Simulation summary

When Pb2 Si3 [R-3m] is calculated with HSE06, the electronic density of states near the Fermi level (within about 0.2 eV) is 0.028 states/eV per atom.

When Al3 Cu3 Ni2 [P-62m] is calculated with SCAN+rVV10, the electronic density of states near the Fermi level (within about 0.2 eV) is 0.300 states/eV per atom.

We ran LDA on Ga1 Mg1 Y1 Zn2 [I-4m2] and found that its electronic density of states near the Fermi level (within about 0.2 eV) is 0.449 states/eV per atom.

We ran SCAN on lutetium monotelluride [P-6m2] and found that its electronic density of states near the Fermi level (within about 0.2 eV) is 0.972 states/eV per atom and its ⟨vF⟩ is 3.889 10⁵ m/s.

We ran HSE06 on Ca2LaS3 [P-3m1] and found that its electronic density of states near the Fermi level (within about 0.2 eV) is 0.220 states/eV per atom.

We ran r2SCAN+rVV10 on Ge1 Ta1 Ti1 [I4/mmm] and found that its electronic density of states near the Fermi level (within about 0.2 eV) is 0.529 states/eV per atom.

We ran PBEsol on B2 La1 Os2 [Fddd] and found that its electronic density of states near the Fermi level (within about 0.2 eV) is 0.384 states/eV per atom.

When Si3C [Pmn21] (-1.5% biaxial strain in the (100) plane) is calculated with AM05, the electronic density of states near the Fermi level (within about 0.2 eV) is 0.082 states/eV per atom, the strain energy is 6.261 meV/atom and the average in-plane stress (tensile positive) is -4.789 GPa.

When Ag1 Cu1 La1 Y1 [P4mm] is calculated with TPSS, the electronic density of states near the Fermi level (within about 0.2 eV) is 0.935 states/eV per atom and the ⟨vF⟩ is 3.640 10⁵ m/s.

When Pt3 W1 [I4/mmm] is calculated with r2SCAN, the electronic density of states near the Fermi level (within about 0.2 eV) is 0.644 states/eV per atom, the ⟨vF⟩ is 4.482 10⁵ m/s, the unscreened plasma energy averaged over polarisation directions is 5.175 eV, the unscreened plasma energy in the basal plane is 5.682 eV, the Drude plasma energy ħω_p along the c axis is 3.971 eV and the (ρλ)_avg over directions is 9.498 10⁻¹⁶ Ω m².

We ran WC on Au3 In1 Sb2 [I4/mmm] and found that its electronic density of states near the Fermi level (within about 0.2 eV) is 0.421 states/eV per atom.

We ran SG4 on N2 Ta1 Y1 [R-3m] and found that its electronic density of states near the Fermi level (within about 0.2 eV) is 0.328 states/eV per atom and its ⟨vF⟩ is 6.556 10⁵ m/s.

When Er1 Ir1 Si3 [I4mm] is calculated with r2SCAN, the electronic density of states near the Fermi level (within about 0.2 eV) is 1.099 states/eV per atom, the spin polarization ratio near the Fermi energy is -78.65 % and the maximum site-projected spin moment is 2.619 μB.

We ran r2SCAN on Mn2 V1 [C2/m] (at the lattice parameters of VMo2) (remark: doubtful) and found that its electronic density of states near the Fermi level (within about 0.2 eV) is 0.635 states/eV per atom, its spin polarization ratio near the Fermi energy is -32.04 % and its maximum site-projected spin moment is 3.597 μB.

When Ir1 Si2 [Pnnm] is calculated with optB88-vdW, the electronic density of states near the Fermi level (within about 0.2 eV) is 0.351 states/eV per atom.

When C1 N1 Ti1 W1 [I41md] is calculated with LDA, the electronic density of states near the Fermi level (within about 0.2 eV) is 0.499 states/eV per atom.

When AuAg [I41/amd] is calculated with r2SCAN+SOC, the electronic density of states near the Fermi level (within about 0.2 eV) is 0.270 states/eV per atom and the ⟨vF⟩ is 11.85 10⁵ m/s.

We ran AM05 on Cr1 Mo1 V2 [Fm-3m] and found that its electronic density of states near the Fermi level (within about 0.2 eV) is 0.817 states/eV per atom and its ⟨vF⟩ is 5.250 10⁵ m/s.

When Ti2Ag3 [C2/m] is calculated with r2SCAN (remark: doubtful: two programs disagree under PBEsol), the electronic density of states near the Fermi level (within about 0.2 eV) is 0.672 states/eV per atom and the maximum site-projected spin moment is 1.391 μB.

When Ga3 Ir1 Rh2 [P4/mmm] is calculated with LDA (VWN), the electronic density of states near the Fermi level (within about 0.2 eV) is 0.386 states/eV per atom.

When Cu1 In1 Sc1 [P63/mmc] is calculated with HSEsol, the electronic density of states near the Fermi level (within about 0.2 eV) is 0.438 states/eV per atom, the Voigt–Reuss–Hill shear modulus is 54.83 GPa, the E_VRH is 137.0 GPa, the ν_VRH is 0.249, the polycrystalline P-wave velocity is 4.940 km/s and the transverse sound velocity vt of the polycrystalline aggregate is 2.857 km/s.

When Au3 Ba2 [R-3m] is calculated with LDA, the electronic density of states near the Fermi level (within about 0.2 eV) is 0.469 states/eV per atom.

We ran SCAN+rVV10 on I4 Mg1 Nb1 [R-3m] (at the lattice parameters of MgVI4) (remark: doubtful: a missing or small moment may come from starting with too little spin, or none) and found that its electronic density of states near the Fermi level (within about 0.2 eV) is 0.564 states/eV per atom.

We ran PBEsol on Ga1 In1 Se2 [R-3m] and found that its electronic density of states near the Fermi level (within about 0.2 eV) is 0.408 states/eV per atom and its ⟨vF⟩ is 7.472 10⁵ m/s.

We ran PBEsol on BaLu3 [P4/mmm] (on the lattice of BaLa3) and found that its electronic density of states near the Fermi level (within about 0.2 eV) is 1.948 states/eV per atom, its ⟨vF⟩ is 1.909 10⁵ m/s, its unscreened plasma energy averaged over polarisation directions is 2.788 eV, its unscreened plasma energy in the basal plane is 3.154 eV, its Drude plasma energy ħω_p along the c axis is 1.852 eV and its (ρλ)_avg over directions is 17.18 10⁻¹⁶ Ω m².

We ran PBEsol on Cu1 La2 O2 [I4/mmm] and found that its electronic density of states near the Fermi level (within about 0.2 eV) is 0.412 states/eV per atom, its Voigt–Reuss–Hill shear modulus is 16.34 GPa, its E_VRH is 44.84 GPa, its single-crystal elastic constant C11 is 118.5 GPa, its single-crystal elastic constant C12 is 39.75 GPa and its single-crystal elastic constant C13 is 31.98 GPa.

We ran LDA on La2 O1 [P4/mmm] and found that its electronic density of states near the Fermi level (within about 0.2 eV) is 0.849 states/eV per atom and its ⟨vF⟩ is 4.625 10⁵ m/s.

When In2 La1 Ni4 Sc1 [P-6m2] (at the lattice parameters of LaYNi4In2) is calculated with LDA, the electronic density of states near the Fermi level (within about 0.2 eV) is 0.673 states/eV per atom.

We ran PBEsol on Cr1 O2 Sn1 [P63/mmc] (under biaxial strain of -0.75% in the (11-20) plane) (remark: doubtful: the average over energy may be far from the value at the Fermi level itself, and can even change the other way) and found that its electronic density of states near the Fermi level (within about 0.2 eV) is 0.129 states/eV per atom and its spin polarization ratio near the Fermi energy is 21.86 %.

We ran r2SCAN on B2 Rh3 Sc1 [P6/mmm] ([0001], [1-100] shear strain component = +3%) and found that its electronic density of states near the Fermi level (within about 0.2 eV) is 0.392 states/eV per atom, its strain energy is 3.982 meV/atom and its stress in shear is 3.382 GPa.

When η-AuSn4 [Ccce] (-1.6% uniaxial strain along [001]) is calculated with r2SCAN+SOC, the electronic density of states near the Fermi level (within about 0.2 eV) is 0.415 states/eV per atom, the strain energy is 1.458 meV/atom and the σ (uniaxial, tension positive) is -1.173 GPa.

We ran PBEsol on Ba1 Ga2 [I41/amd] and found that its electronic density of states near the Fermi level (within about 0.2 eV) is 1.195 states/eV per atom, its (ρλ)_avg over directions is 17.23 10⁻¹⁶ Ω m², its basal-plane resistivity scaling figure of merit (ρ0λ) is 15.08 10⁻¹⁶ Ω m² and its ρ0λ along c is 24.10 10⁻¹⁶ Ω m².